Computed values

monoclinic HfO2 (P21/c), Ba on Hf's site next to F on O's site, on the O site with 3 Hf neighbours at a mean 2.08 Å, net spin 1 μB at charge 0 and 0 μB at charge -1 | HISS (remark: one charge is never the lowest (negative U); such values missed their lab check) | vertical emission energy if radiative (electron capture at charge 0) 2.97 eV | vertical photoionization energy (electron release from charge -1) 6.14 eV